1. lone N2 molecule on free-standing monolayer h-BN with a 13-atom three-ring hole centred on one B, each of its 9 rim atoms carrying one H, in its physisorption well: r2SCAN+rVV10 maximum displacement d_max of any atom in the sheet 0.10 angstrom, net magnetic moment 0.00 μB